DFT results

The reaction N-H* + HfCl4 → N-HfCl3* + HCl (first ligand exchange) on β-Si3N4(0001) with 6.0 NH2 and 6.0 NH per nm² (1.50 nm² cell) was studied in r²SCAN+rVV10 (remark: this method missed its lab check on barriers; a higher saddle may lie on the way; a lower path may exist; the path ends above the lowest product, and the step's own rise may be far lower), where its effective energy barrier including the desorption step (largest climb from any state to any later state) equals 1.14 eV.